Simulation summary

crystal	symmetry	case	functional	remark	result
ErTe2Tl	R-3m	-	PBEsol	not the ground state	magnetization M 0.7 μB/atom
HfTe2	P63mc	P = 3 GPa	rVV10	-	lowest zone-center optical phonon frequency (negative if imaginary) 24.15 1/cm
Br6ScSnTl	P312	[1-100] axis strained by +1.5%, remaining dimensions unchanged	SevenNet-l3i5 (machine-learned potential)	-	elastic strain energy 0.590 meV per atom; longitudinal stress in uniaxial tension (+) or compression (−) 0.323 GPa
Ba2Ag2AsSb	P-6m2	-	PET-MAD-S 1.6 (machine-learned potential)	-	average volume per atom 30 Å3/atom
AlB7N8	P3m1	(0001)-plane biaxial strain: +0.5%	PBEsol	-	calculated smallest direct gap 4.327 eV
AsCdSbSn	Cc	-	r2SCAN	without LO-TO splitting	highest phonon wavenumber at q = 0 (without LO–TO splitting) 217 1/cm
L-FMg2N	-	-	PBEsol	-	calculated bandgap 2.2 eV
SrLaAg2Sn2	P-3m1	-	PBEsol	-	elastic stiffness constant C33 52.02 GPa; elastic stiffness constant C44 27.14 GPa; Poisson's ratio ν_H in the Hill approximation 0.254; polycrystalline longitudinal sound velocity 3.568 km s⁻¹; polycrystalline shear wave velocity 2.050 km s⁻¹; Θ_D (elastic) 227.3 K
RuIr4	R-3m	-	r2SCAN	-	calculated bandgap 0.0 eV
F6Tl2V	Fm-3m	-	SCAN+rVV10	doubtful: the average over energy may be far from the value at the Fermi level itself, and can even change the other way	average DOS within approximately ±0.2 eV of the Fermi level 0.872 states/eV per atom
CuHg2AlSe4	I-42m	-	PBEsol+D3(BJ)	-	ΔH_f -0.3 eV atom⁻¹
GaSb	Pa-3	-	LDA	-	average DOS within approximately ±0.4 eV of the Fermi level 0.185 states/eV per atom
AlIn5N3P3	P3m1	under +3.6% shear between [0001] and [1-100]	HSE06	-	calculated bandgap 0.0 eV
Al5P4Sb	I-4	-	PBEsol	-	hole effective mass m_h* harmonically averaged over directions 0.328 m₀; Hill-averaged shear modulus G_H 41.52 GPa; aggregate Young's modulus Y (VRH) 105.9 GPa; elastic stiffness constant C11 125.2 GPa; elastic stiffness constant C12 50.45 GPa
HfZrS3Te	Cm	+1.5% biaxial strain in the (100) plane	r2SCAN+D3(BJ)	-	lowest zone-center optical phonon frequency (negative if imaginary) 62.42 1/cm
AgPd4Y	F-43m	-	HSE06	-	average volume per atom 18 Å3/atom